According to r²SCAN+SOC, free carriers (electrons) in calcium tungsten nitride (Ca3W2N6) [I4/mmm] (remark: The undoped crystal's own electrons and holes change the coefficient by 10 μV/K or more up to 10²⁰ per cm³ at 300 K, up to 10²¹ at 600 K and up to 10²¹ at 900 K, and the second set's often at heavier doping and lower temperature too. Those values, of which some even have their sign reversed, hang on the overlap, and on giving electrons and holes the same relaxation time. r2SCAN can close a real gap. HSE06 gives these bands no gap) has a Seebeck coefficient at 300 K (doping 1e+20 per cm³) of 2 μV/K.
At the r²SCAN+SOC level, the Co-Ni-Pt compound Co3Ni4Pt2 [C2/m] shows an orbital moments (spins along [−0.03 0 1], Pt) of 0.110 μB and an orbital moments (spins along b, Pt) of 0.114 μB.
According to r2SCAN, recoil-free γ-ray resonance absorption by iridium-193 in strontium ruthenium iridium oxide (Sr6RuIr2O12) [C2/m] has a quadrupole splitting (Ir) of -2.37 mm/s, a field gradient Vzz (Ir) of -15.4 ×10²¹ V/m² and a field gradient's asymmetry (Ir) of 0.04.
At the r²SCAN+rVV10 with HSE06 band edges level, Mn on Y's site in Y2Se3 [Fddd] (site 16g at 0.12 0.12 0.04, in the growth that favours it most) shows a formation energy with Fermi level at valence band top (charge +1) of 0.40 eV and a formation energy with Fermi level at valence band top (charge 0) of 0.83 eV.
According to r²SCAN with HSE06 band edges, V vacancy in scheelite-type LuVO4 [I41/a] has a unpaired electrons (charge +3) of 2.
According to r²SCAN+SOC, YMn2GeN [Cmcm] has an orbital moments (spins along a, Mn) of 0.008 μB and an orbital moments (spins along c, Mn) of 0.005 μB.
According to r2SCAN, yttrium magnesium manganese carbide (Y2MgMnC) [P4/mmm] (remark: With all its spins parallel, the crystal lies 181 meV per spin above this order in r2SCAN, which is far more than in the model. So its spins don't follow the model, and none of these values can be relied on) has a mean spins by Hirshfeld partitioning (Mn) of 3.37 μB.
According to r²SCAN+SOC, dicobalt silicide [Pbcm] has a magnetic anisotropy constant of 0.14 MJ/m³ and a magnetic anisotropy energy of 0.014 meV per magnetic atom.
At the r²SCAN with HSE06 band edges level, Nb on Ti's site in TiGeO4 [P21/c] (remark: further charges may be stable) shows a transition level above valence band (+1/0) of 2.88 eV and a transition level below conduction band (+1/0) of 0.35 eV.
According to r²SCAN+rVV10, nickel iron selenide (Ni2FeSe6) [C2/m] has a resistivity times mean free path along worst axis of 64.0 ×10⁻¹⁶ Ω m².
At the r²SCAN+SOC level, the V-Cr-Ni compound V2CrNi9 [P4/mmm] shows an orbital moments (spins along c, Cr) of 0.004 μB and an orbital moments (spins along a, Cr) of 0.002 μB.
According to r2SCAN, CuAuSb3 [P-6c2] has a field gradient Vzz (Au) of -13.9 ×10²¹ V/m² and a field gradient's asymmetry (Au) of 0.00.
According to r2SCAN, barium platinum silicide (Ba8Pt3Si43) [R32] has a field gradient Vzz (Pt) of 4.72 ×10²¹ V/m² and a field gradient's asymmetry (Pt) of 0.01.
At the r²SCAN+SOC level, Zr3Co2In2 [Cmmm] shows an orbital moments (spins along c, Co) of 0.051 μB.
According to r2SCAN, BiOTeSe2 [P4/nmm] has a daylight through a 10 nm film of 35 %.
At the r²SCAN+SOC level, Rb2NaMnF6 [I4/mmm] shows an orbital moments (spins along a, Mn) of -0.004 μB.
At the r²SCAN+SOC level, the V-Zn-Ga compound V2Zn2Ga [Cmcm] shows a magnetic anisotropy energy of 0.017 meV per magnetic atom.
At the r²SCAN+rVV10 level, the indium(101)–sodium chloride (001) (rock salt structure) interface shows a spacing of 3.44 Å.
At the r2SCAN level, europium(II) metaborate [Pbcn] (at T = 300 K) shows a lattice thermal conductivity within one 100 nm grain (a) of 2.2 W/(m K), a lattice thermal conductivity within one 100 nm grain (b) of 9.9 W/(m K) and a lattice thermal conductivity within one 100 nm grain (c) of 1.6 W/(m K).
At the r2SCAN level, recoil-free γ-ray resonance absorption by iridium-193 in Ba-Sr-Ir compound Ba4SrIr [C2/c] shows an isomer shift against Ir metal (Ir) of 3.06 mm/s, a quadrupole splitting (Ir) of 1.24 mm/s, a field gradient Vzz (Ir) of 7.55 ×10²¹ V/m² and a field gradient's asymmetry (Ir) of 0.64.
At the r2SCAN level, the In-Sn compound In4Sn [C2/m] shows an energy above hull of 60 meV/atom.
According to r2SCAN, lithium silver fluoride (LiAgF5) [I-4] has a daylight through a 10 nm film of 74 %.
According to r²SCAN with HSE06 band edges, Cu on Zn's site in beta-Zn2P2O7 [C2/m] (in the growth that favours it most) has a formation energy with Fermi level at valence band top (charge +1) of -0.76 eV and a formation energy with Fermi level at valence band top (charge 0) of 0.05 eV.
According to r²SCAN+SOC, p-type carriers in cryolite-type sodium hexafluoroscandate (remark: The holes are so heavy that they may hop rather than move in bands, which the calculation assumes) has a highest power factor over relaxation time (300 K) of 4.2 ×10¹⁰ W/(m K² s), a highest power factor over relaxation time (600 K) of 5.5 ×10¹⁰ W/(m K² s) and a highest power factor over relaxation time (900 K) of 6.7 ×10¹⁰ W/(m K² s).
According to r2SCAN, the 197Au Mössbauer spectrum of CuAuSe3S [P21/m] has a quadrupole splitting (Au) of 2.74 mm/s, a field gradient Vzz (Au) of 25.7 ×10²¹ V/m² and a field gradient's asymmetry (Au) of 0.21.
At the r²SCAN with HSE06 band edges level, Mg(i) in ordered Mg0.8Zn0.2O [C2/m] (remark: further charges may be stable) shows a transition level above valence band (+2/+1) of 3.81 eV, a transition level below conduction band (+2/+1) of 1.59 eV, a transition level above valence band (+1/0) of 4.39 eV and a transition level below conduction band (+1/0) of 1.01 eV.
According to r²SCAN+rVV10, rubidium uranium sulfide (RbUS2) [R-3m] has a magnetisation of 0.31 T and a spin polarisation at Fermi level of 100 %.
According to r2SCAN, Ba2AgSbO6 [I4/m] has an electron polaron mass of 4.4 m_e.
According to r²SCAN with HSE06 band edges, Mn on Al's site in BeAl2SiN4 [I-42m] (in the growth that favours it most) has a formation energy with Fermi level at valence band top (charge +1) of -0.70 eV.
At the r²SCAN with HSE06 band edges level, S(N) in strontium nitride fluoride [Fd-3m] (growth conditions most conducive to defect formation) (remark: further charges may be stable) shows a formation energy with Fermi level in mid gap of 0.62 eV.
According to r2SCAN, Hf2NbPd [P4/mmm] has a universal anisotropy index of 4.3.
At the r2SCAN level, Sr2Ir2In3 [C2/m] shows a quadrupole coupling size (Ir) of 414 MHz and a highest NQR line (Ir) of 232 MHz.